Calculated properties

The (10-10) surface of LaNi3Si2 (P63/mmc) (3.4 Å film) was studied in PBEsol, where its surface energy equals 2.04 J/m2.
The (100) surface of Na3CrO4 (I-42m) (12.5 Å film) was studied in r2SCAN, where its surface energy equals 0.70 J/m2.
Within SOGGA, ordered Mg0.4Hg0.2Zn0.4Te(1 0 0) (Imm2, No. 44) (thickness t = 8.9 Å) (remark: doubtful: it includes the strain energy of another functional's geometry) is found to have a surface energy of 0.30 J/m2.
Within mBEEF, Al5 Sc2 Zr1(1 0 0) (I4/mmm, No. 139) (thickness t = 6.1 Å) (remark: doubtful: it includes the strain energy of another functional's geometry) is found to have a surface energy of 1.39 J/m2.
Within PBEsol, Ir1 Ni2(0 0 1) (I4/mmm, No. 139) (thickness t = 5.1 Å) is found to have a surface energy of 2.52 J/m2.
Within BEEF-vdW, ordered Cd0.25Hg0.75Se0.5Te0.5(11-20) (R3m, No. 160) (thickness t = 6.7 Å) (remark: doubtful: it includes the strain energy of another functional's geometry) is found to have a surface energy of 0.19 J/m2.
Within PBEsol, Ca1 Sr8(0 0 1) (I4/mmm, No. 139) (thickness t = 5.9 Å) is found to have a surface energy of 0.39 J/m2.
Pb1 S2 Sn1(0 1 0) (C2/m, No. 12) (thickness t = 12.3 Å) was studied in r2SCAN+SOC (remark: doubtful: it includes the strain energy of another functional's geometry), where its surface energy equals 0.14 J/m2.
Sc1 W1(0 0 1) (P4/nmm, No. 129) (thickness t = 15.0 Å) was studied in MACE-MPA-0 (machine-learned potential), where its surface energy equals 0.83 J/m2.
Within LDA, the (11-20) surface of Ba2PtCu (R3m) (8.9 Å film) (remark: doubtful: it includes the strain energy of another functional's geometry) is found to have a surface energy of 0.64 J/m2.
Co1 Cr1(0 0 1) (Pmma, No. 51) (thickness t = 12.9 Å) was studied in MACE-MPA-0 (machine-learned potential), where its surface energy equals 2.63 J/m2.
Within r2SCAN, Ag1 Al2 Cu4(1 0 0) (I4/mmm, No. 139) (thickness t = 7.5 Å) is found to have a surface energy of 1.64 J/m2.
P1 Ru2 Si1 Sr1(1 0 0) (I4mm, No. 107) (thickness t = 6.2 Å) was studied in optB86b-vdW (remark: doubtful: it includes the strain energy of another functional's geometry), where its surface energy equals 1.96 J/m2.
Cu3 Sn1(1 0 0) (I4/mmm, No. 139) (thickness t = 5.7 Å) was studied in PET-MAD-S 1.6 (machine-learned potential), where its surface energy equals 1.14 J/m2.
Mn3 Nb2 Ti1(1 1 0) (P4/mmm, No. 123) (thickness t = 8.5 Å) was studied in r2SCAN (remark: doubtful: it includes the strain energy of another functional's geometry), where its surface energy equals 2.32 J/m2.
Cu6 Pt1(0 0 1) (I4/mmm, No. 139) (thickness t = 11.4 Å) was studied in PET-OMat-S (machine-learned potential), where its surface energy equals 1.64 J/m2.
Within PBEsol, Bi2 Sr6 Zn1(10-10) (P-62m, No. 189) (thickness t = 7.6 Å) is found to have a surface energy of 0.47 J/m2.
C3 Si2 Ta1(11-20) (P3m1, No. 156) (thickness t = 4.2 Å) was studied in PBEsol, where its surface energy equals 1.39 J/m2.
Within HSE12s, the (10-10) surface of Pd5AgSn3 (P63/mcm) (13.7 Å film) (remark: doubtful: it includes the strain energy of another functional's geometry) is found to have a surface energy of 1.03 J/m2.
Within PET-OMat-S (machine-learned potential), Au1 Pd2 Zr2(0 0 1) (Cmcm, No. 63) (thickness t = 9.7 Å) is found to have a surface energy of 1.33 J/m2.
Within LDA, Al1 Ni1 Ti2(1 0 0) (I4/mmm, No. 139) (thickness t = 6.2 Å) (remark: doubtful: it includes the strain energy of another functional's geometry) is found to have a surface energy of 2.15 J/m2.
Cl1 Cs1 H1 Rb1(11-20) (R3m, No. 160) (thickness t = 4.5 Å) was studied in SevenNet-l3i5 (machine-learned potential), where its surface energy equals 0.15 J/m2.
The (11-20) surface of Pb2CGe (R3m) (4.0 Å film) was studied in PBEsol, where its surface energy equals 0.47 J/m2.
The (110) surface of MnFe2Co (Pmm2) (10.2 Å film) was studied in HSE06 (remark: doubtful: it includes the strain energy of another functional's geometry), where its surface energy equals 1.93 J/m2.